Computed values

MACE-MPA-0 (machine-learned potential) predicts that Pb2AlLiO6 (space group R3) has a lowest optical phonon at the zone centre (negative if imaginary) of 105.5 cm⁻¹.
rVV10 gives carbon dioxide phase III a lowest optical phonon at the zone centre (negative if imaginary) of 56.43 cm⁻¹.